Computed values

At the PET-OMAD-S (machine-learned potential) level, NaLiSiH6 (F-43m) (under uniaxial strain of -0.5% in the [111] direction) (remark: without LO-TO splitting) shows a highest optical phonon frequency at Γ of 1868 1/cm. At the DFT (PBE) level, Ga5AlP6 (Cm) shows an E_form of -0.45 eV atom⁻¹.